DFT results

ordered Cs$_{1.5}$Na$_{0.5}$S (P2$_1$/m, No. 11) by r²SCAN+rVV10 => V/N 33.8 Å3/atom
RbAgCl$_4$ (C2/c, No. 15) by a thermal average over PBEsol's bands (fitted to HSE06's) => m*$_{cond}$ (electrons, HSE06 bands) 7.034 mₑ
cubic Hf3N4 (I-43d) by r²SCAN+rVV10 => total magnetic moment per atom 0.00 μB per atom
In2F3 (C2/m) by DFT-r2SCAN => G-modulus 18 GPa, Young's modulus 46 GPa
KNa$_2$VO$_4$ (I$\bar{4}$2m, No. 121) by DFT-HSE06 => calculated bandgap 5.55 eV
PrMgGa$_3$ (Cmcm, No. 63) by the free ion's multiplets => effective paramagnetic moment μ$_{eff}$ of the isolated f-electron ion at 300 K 3.6 μB
Cu$_2$MoO$_5$ (C2/m, No. 12) by DFT-HSE06 => calculated bandgap 3.18 eV
CdBeS$_2$ (I$\bar{4}$2d, No. 122) by DFT-HSE06 => calculated bandgap 3.56 eV